First-principles data

Formula; Symmetry; Case; Functional; Remark; Result; expt.
LiGaO2; Pna21; +1% biaxial strain in the (010) plane; DFT (PBE); -; "largest Li–ligand distance in the first coordination shell 2.027 Å; strain perpendicular to the (010) plane -0.784 %"; -
CuZnO2; R3m; -; MACE-MPA-0 (machine-learned potential); -; formation energy from the elements -1.05 eV atom⁻¹; -
Ta3WC4; C2/m; -1.5% biaxial strain in the (001) plane; DFT (PBE); -; "DOS within ~0.2 eV of EF 0.302 states/eV per atom; strain-induced change in total energy 12.05 meV/atom; average in-plane stress (tensile positive) -11.37 GPa"; -
Zr2FePd3; R-3m; -; DFT (PBEsol); -; "ρ_calc 9.464 g/cm^3; mean nearest-neighbour distance 2.678 Å; unit-cell parameter a 5.256 Å; c-axis length 12.27 Å; ⟨d⟩ from the Pd site to its 12 NNs 2.811 Å"; -
scandium tantalate; Cmc2_1; P = 5 GPa; DFT (PBEsol); -; volume 12.1 Å3/atom; -
BaNi2P2O8; R-3; -; PW91; doubtful; CBM effective mass 8.52 m0; -
2H-aluminum nitride; -; under +2.25% shear between [0001] and [1-100]; DFT (PBEsol); -; total (electronic + ionic) dielectric constant 8.6; unstrained AlN (P63mc): static permittivity 8.8 (at 10 GHz)
Zr3TiO8; Amm2; -; DFT (PBE); -; formation energy from the elements -3.26 eV atom⁻¹; -